DFT results

A (011) slab of Ba3B2N4 (barium nitridoborate) in P212121, orthorhombic was studied in r2SCAN+rVV10, where its E_surf equals 0.74 J m-2.
Within r²SCAN, AlCu2Pt6 in P42/mnm, tetragonal is found to have a B_0 of 235 GPa.
Within GGA-PBEsol, a (21-30)-oriented Sn3NiHf5 surface in P63/mcm, hexagonal (no spin) is found to have an E_vac − E_F of 4.28 eV.
The point defect Vac_{O}× in V2LiO4 in Fd-3m, cubic was studied in r²SCAN, where its change in net magnetic moment per vacancy equals 2.01 μ_B.
Cu2Ni3Tb in P6/mmm, hexagonal was studied in r²SCAN, where its G equals 67 GPa and its modulus of elasticity in tension equals 176 GPa.
ordered Mn2Ga0.5Al0.5 in C2/m, monoclinic (no spin) was studied in r²SCAN, where its density ρ equals 7.62 g cm⁻³, its cohesion energy equals 2.95 eV atom⁻¹ and its DOS(E_F) equals 0.829 per eV per atom.
a (010)-oriented Hf3BN2 surface in Immm, orthorhombic was studied in the study of adsorption in HSE06 (starting from r2SCAN's structures), where its hydrogen adsorption energy calculated with the HSE06 hybrid functional equals -0.54 eV, its nitrogen adsorption energy calculated with the HSE06 hybrid functional equals -1.09 eV and its HSE06 adsorption energy of H relative to that of N equals 0.56 eV.
Within r²SCAN, Zr15AgO32 in P1, triclinic is found to have a density ρ of 6.00 g cm⁻³, an energy relative to the most stable decomposition products of 71 meV/atom and a cohesion energy of 7.18 eV atom⁻¹.
Within HSE, Sr2GeTe2Se2 in P21/m, monoclinic is found to have a calculated E_g of 1.01 eV.
The (113) surface of YZrRu2 in P4/mmm was studied in r2SCAN+rVV10, where its E_surf equals 2.42 J m-2.
Within r²SCAN, a (001)-oriented CdCu2GeTe4 surface in I-42m, tetragonal is found to have a valence band maximum below the vacuum level of 4.81 eV.
a (001)-oriented Ruddlesden-Popper dibarium stannate surface in I4/mmm, tetragonal was studied in band alignment (HSE06, as a correction to r2SCAN), where its HSE06 conduction band offset relative to cubic SiC equals 3.99 eV, its HSE06 VBO for holes coming from cubic SiC equals -1.85 eV and its minimum band offset relative to cubic SiC at the most stable surface (HSE06) equals -1.85 eV.
Within r²SCAN, V6NbBiSr4O22 in P1, triclinic is found to have a ΔE_f of -2.79 eV atom⁻¹.
Mg2BaO3 in Immm, orthorhombic was studied in HSE, where its calculated smallest direct gap equals 4.93 eV and its calculated band gap including spin-orbit coupling equals 4.71 eV.
AgIr3La6 in Cm, monoclinic was studied in r²SCAN, where its ΔE_f equals -0.59 eV atom⁻¹.
a (100)-oriented In5ZnZr6 surface in Cmmm, orthorhombic was studied in r²SCAN, where its E_surf equals 1.36 J m-2.